Simulation summary

parallel bilayer of MoSi2N4 in AbBcBbA AbBcBbA stacking, vertical pressure P_z = 4 GPa, site labels in bottom-up order, uppercase anions by optB86b-vdW (remark: not checked against measurements) -> energy (enthalpy) relative to AbBcBbA BcCaCcB stacking 137.42 meV per unit cell, vdW gap d_vdW (atomic plane to atomic plane) 3.130 Å